First-principles data

Ti4Fe intermetallic (I4/m, #87) by DFT-HSE06 => E_form 0.1 eV atom⁻¹
HfTa3Nb2Au2 intermetallic (I4mm, #107) by MS1 => E_form -0.2 eV atom⁻¹
BiSb3Se2Te4 (R3m, #160) by HSE06+D3(BJ) (remark: doubtful: it includes the strain energy of another functional's geometry) => E_form -0.2 eV atom⁻¹
Zn2Ga2Sn2BiSb5 (C2, #5) by r2SCAN+SOC => E_form -0.1 eV atom⁻¹
LiCuAl2Te4 (I-4) by DFT-PBEsol => E_form -0.5 eV atom⁻¹
LaPtBiO6 (lanthanum platinum bismuth oxide) (P312, #149) by DFT-PBEsol => E_form -1.6 eV atom⁻¹
Ti4NO (P2/m, #10) by MACE-MPA-0 (machine-learned potential) => E_form -1.6 eV atom⁻¹
Pb2CdSe2Te (P-3m1) by DFT-r2SCAN => E_form -0.6 eV atom⁻¹
TaCuGe2 (tantalum copper germanide) (P4/mmm, #123) by DFT-PBEsol => E_form 0.0 eV atom⁻¹
TiIr2Ga intermetallic (I4/mmm, #139) by MS1 => E_form -0.9 eV atom⁻¹
Zr2Cr3Ir intermetallic (R-3m, #166) by r2SCAN+rVV10 => E_form -0.2 eV atom⁻¹
Hf2SiN (P63/mmc) by DFT (LDA) => E_form -1.4 eV atom⁻¹
In2AlGaP2Sb2 (Cm) by DFT-r2SCAN => E_form -0.3 eV atom⁻¹
GeSi5C2 (P3m1) by TM => E_form 0.3 eV atom⁻¹
GaAlAsN (P3m1, #156) by PET-OMAD-S (machine-learned potential) => E_form -0.3 eV atom⁻¹
GaB3N2Sb2 (Imm2, #44) by SOGGA (remark: doubtful: it includes the strain energy of another functional's geometry) => E_form 0.4 eV atom⁻¹